Simulation summary

vdW-DF run on BiCl [C2/m], neutral Bi vacancy (3-fold site), 24-atom cell, Cl-rich (remark: doubtful: it includes the strain energy of another functional's geometry) finished: defect formation energy = -0.45 eV
PBEsol run on Si2 Ti1, (001) thin film, around 11 Å in thickness finished: work function = 3.79 eV
r2SCAN+D3(BJ) run on Ge1 N8 Si5 [I-4, no. 82] (remark: doubtful: it includes the strain energy of another functional's geometry) finished: energy of mixing from Si3N4 and Ge3N4 in the I-43d structure = 4.248 meV/atom
PBEsol run on Pt2Mo-type VNi2 [Immm], (001) surface, 18.8 Å film finished: mean distance to the nearest neighbour = 2.482 Å, distance between the film's outermost nuclei = 17.44 Å, shortest distance between two atoms = 2.475 Å